Computed values

| Formula | Symmetry | System | Theory | Remark | Result |
|---|---|---|---|---|---|
| Cs4LiNi5S8 | Cm | far pair | DFT (r2SCAN) | doubtful | net spin moment of the cell 1.977 μB |
| PdP2S6 | C2 | 2D sheet, 3 layers | DFT (r2SCAN) | - | hole mass (harmonic mean over directions) 0.669 m_e |
| PdNiIn2 | Fm-3m | neutral Ni vacancy, 32-atom cell | N12 | - | density of states within about 0.4 eV of the Fermi level 0.424 states/eV per atom |
| In3PAs2 | P21 | point defect v_As^{0} (site 2 of 2), 24-atom cell | DFT-LDA | doubtful: the moment doesn't fit the electron count, so bands are partly filled on this k-mesh | net spin moment of the cell 0.552 μB; largest spin moment on one atom 0.140 μB |
| Cr3Al4 | I4/mmm | - | DFT (PBEsol) | - | transverse speed of sound in a polycrystal 4.547 km/s; elastic Debye temperature 634.1 K |
| CoPd2Cu3Sn2 | Pmmm | - | DFT (PBEsol) | - | volume 14.1 Å³ per atom |
| Mg4Se3S | R3m | - | DFT-LDA | - | volume 30.7 Å³ per atom |
| HgTeCl | P-1 | sheet, 3 layers | DFT-LDA | - | hole mass (harmonic mean over directions) 0.266 m_e |